Simulation summary

With DFT-r2SCAN, we obtain for PaIn2Ba3O9 in P-3m1 a states at the Fermi level of 0.33 per eV per atom. Calculations on Ga2InPd2Sc in P-3m1 with DFT-r2SCAN yield a states at the Fermi level of 0.47 per eV per atom. Calculations on Ni6Yb3Si2 in Im-3m with DFT-r2SCAN yield a states at the Fermi level of 1.13 per eV per atom. Calculations on Ga2Pd2Mg in P4/mbm with DFT-r2SCAN yield a states at the Fermi level of 0.20 per eV per atom. With DFT-r2SCAN, we obtain for Sc3ZnN2 in P63/mmc a states at the Fermi level of 0.50 per eV per atom. Calculations on LuAg4 in I4/m with DFT-r2SCAN yield a states at the Fermi level of 0.32 per eV per atom. Calculations on AgSe3 in I4/mmm with DFT-r2SCAN yield a states at the Fermi level of 0.45 per eV per atom. With DFT-r2SCAN, we obtain for CoMnScSi2 in I-4m2 a states at the Fermi level of 0.40 per eV per atom. Calculations on AuYGe in P-62m with DFT-r2SCAN yield a states at the Fermi level of 0.12 per eV per atom. Calculations on Cu4LaAs3 in P4/mmm with DFT-r2SCAN yield a states at the Fermi level of 0.35 per eV per atom. Calculations on RuMn2Si in Pmm2 with DFT-r2SCAN yield a states at the Fermi level of 0.53 per eV per atom. With DFT-r2SCAN, we obtain for GaPt8Pd2 in C2/m a states at the Fermi level of 1.07 per eV per atom. Calculations on RuY3Sr in Pmma with DFT-r2SCAN yield a states at the Fermi level of 0.76 per eV per atom. Calculations on SnAg3I2F6 in C2/m with DFT-r2SCAN yield a states at the Fermi level of 0.44 per eV per atom. Calculations on InCu2Ca2 in Immm with DFT-r2SCAN yield a states at the Fermi level of 0.37 per eV per atom. With DFT-r2SCAN, we obtain for In2ZnSc3 in P4/mmm a states at the Fermi level of 0.47 per eV per atom.